Calculated properties

Li2Mn3Si3O10 (C2/c) / r2SCANh / atomic volume 11.1 Å³/atom
monoclinic TiVSe₄ (P2/m, No. 10), (001) facet / r2SCAN+rVV10 / work function 5.67 eV
orthorhombic CdAlSbS (Pca2₁, No. 29) / HSE06 / calculated energy gap 1.93 eV
o-Zr₃N₄ / the study of doping limits (r2SCAN, against HSE06's band edges) / E_CBM − E_pin for n-type doping -0.24 eV / p-type dopability limit above the valence band edge 0.74 eV / lower of the two doping limits, each measured into the gap from its band edge -0.24 eV